Calculated properties

zinc-blende cadmium sulphide(110) slab (#216), 10.3 Å film by DFT-PBE (remark: doubtful: it includes the strain energy of another functional's geometry) => surface energy 0.36 J/m²
baddeleyite (zirconium dioxide), (001) facet, 8.0 Å film by HSE06@PBE => electron affinity 2.52 eV; vs expt.: ZrO2 (phase not stated): electron affinity = 2.5 eV